First-principles data

The Mn_Ru defect in RuGeS [Pmn21] (with 12.5% manganese) was studied in DFT-PBE, where its M_tot per cell equals 1 Bohr magnetons and its largest local spin magnetic moment μ_spin equals 1.299 Bohr magnetons. Within MS2, the In_Si defect in 3C-silicon carbide (1/27 substitution) is found to have a M_tot per cell of 0.999 Bohr magnetons and a largest local spin magnetic moment μ_spin of 0.054 Bohr magnetons. Within revTPSS, the N_Si defect in Si3C5 [P-43m] (1/12 substitution) (remark: doubtful) is found to have a M_tot per cell of 0.002 Bohr magnetons and a largest local spin magnetic moment μ_spin of 0.000 Bohr magnetons. N substituting for O (site 2 of 2) in In3GaO6 [R3] (1 in 24) was studied in DFT-r2SCAN, where its M_tot per cell equals 1 Bohr magnetons and its largest local spin magnetic moment μ_spin equals 0.644 Bohr magnetons. A neutral S-on-W antisite in MoWSSe3 [P3m1] (24-atom cell) was studied in r²SCAN+rVV10 (remark: doubtful: the moment doesn't fit the electron count, so bands are partly filled on this k-mesh), where its M_tot per cell equals 0.875 Bohr magnetons and its largest local spin magnetic moment μ_spin equals 0.119 Bohr magnetons. The Sn_Sb defect (site 1 of 2) in Al6Sb4AsP [P2] (1/8 substitution) was studied in PBE+D3(BJ) (remark: doubtful), where its M_tot per cell equals 0.206 Bohr magnetons and its largest local spin magnetic moment μ_spin equals 0.083 Bohr magnetons. Within DFT (LDA), the B_Si defect in beta-silicon nitride (with 16.7% boron) (remark: doubtful: the moment doesn't fit the electron count, so bands are partly filled on this k-mesh) is found to have a M_tot per cell of 0.591 Bohr magnetons and a largest local spin magnetic moment μ_spin of 0.300 Bohr magnetons. Within revPBE+D3, the neutral Al_As defect (site 1 of 3) in Al3PAs2 [C222] (24-site supercell) (remark: doubtful) is found to have a M_tot per cell of 0.445 Bohr magnetons and a largest local spin magnetic moment μ_spin of 0.146 Bohr magnetons. The Al_C defect in CsCNS [Pnma] (1/8 substitution) was studied in DFT-r2SCAN, where its M_tot per cell equals 1 Bohr magnetons and its largest local spin magnetic moment μ_spin equals 0.572 Bohr magnetons. The Sb_S defect in wurtzite cadmium sulphide [P63mc] (1/18 substitution) was studied in PBE+D3(BJ) (remark: doubtful), where its M_tot per cell equals 1 Bohr magnetons. Within PBEsol+D3(BJ), the P_O defect (site 2 of 2) in CdZnSiO4 [I212121] (1/16 substitution) is found to have a M_tot per cell of 1 Bohr magnetons and a largest local spin magnetic moment μ_spin of 0.610 Bohr magnetons. Within DFT-PBE, a neutral Zr vacancy in a sheet of Zr2TiSe6 (36-atom cell) (remark: doubtful: the moment doesn't fit the electron count, so bands are partly filled on this k-mesh) is found to have a M_tot per cell of 1.5 Bohr magnetons and a largest local spin magnetic moment μ_spin of 0.138 Bohr magnetons.